Computed values

- CuCrTiS₄ (space group #62): HSE06 theoretical smallest valence-to-conduction band separation at the same k-point 1.03 eV